Simulation summary

| compound | functional | remark | step-edge exchange rate per path for adatom descent at 25 °C [s⁻¹] | step-edge exchange rate per path for adatom descent at 100 °C [s⁻¹] | step-edge exchange rate per path for adatom descent at 250 °C [s⁻¹] | step-edge exchange rate per path for adatom descent at 400 °C [s⁻¹] |
|---|---|---|---|---|---|---|
| adsorbed Pd monomer at a type-B step (triangular microfacet) on Hf(0001) | transition-state theory on PBEsol | the same calculation in r2SCAN+rVV10 missed its lab check on barriers; the prefactor is assumed, and may be tenfold off | 5.9 | 1300 | 560000 | 1.7e+07 |
| a single Pd adatom at a close-packed step of Ta(110) | transition-state theory on PBEsol | the same calculation in r2SCAN+rVV10 missed its lab check on barriers; the prefactor is assumed, and may be tenfold off | 1.1e-06 | 0.0047 | 68 | 14000 |
| single Fe adatom at a square-microfacet (A-type) step on the Re(0001) surface | transition-state theory on r²SCAN+rVV10 | this method missed its lab check on barriers; the prefactor is assumed, and may be tenfold off | 21 | 3600 | 1.3e+06 | 3.3e+07 |
| single Al adatom at a B-type step on Al(111) with Ge in every other edge site | transition-state theory on RPBE with r²SCAN+rVV10's prefactor | the same calculation in r2SCAN+rVV10 missed its lab check on barriers; the adatom is metastable, as it's lower once it enters or rearranges the surface; the added element's arrangement is assumed; the prefactor is assumed, and may be tenfold off; only a scale, as the barrier is under 3 kT | 2.3e+12 | 2.6e+12 | 3e+12 | 3.2e+12 |
| a single Co adatom at a close-packed step of Ag(100) | transition-state theory on r²SCAN+rVV10 | this method missed its lab check on barriers; the prefactor is assumed, and may be tenfold off | 1.3e+07 | 1.6e+08 | 2.8e+09 | 1.4e+10 |
| a single Cu adatom at an A step (with a square microfacet) of Pd(111) | transition-state theory on RPBE with PBEsol's prefactor | the same calculation in r2SCAN+rVV10 missed its lab check on barriers; the slab's magnetism may be an artefact; the prefactor is assumed, and may be tenfold off | 190000 | 4.9e+06 | 2.1e+08 | 1.6e+09 |
| adsorbed Zr monomer at a type-B step (triangular microfacet) on Cu(111) | transition-state theory on PBEsol with r²SCAN+rVV10's prefactor | the same calculation in r2SCAN+rVV10 missed its lab check on barriers; the adatom is metastable, as it's lower once it enters or rearranges the surface; the prefactor is assumed, and may be tenfold off; only a scale, as the barrier is under 3 kT | 3.9e+11 | 5.4e+11 | 7.7e+11 | 9.5e+11 |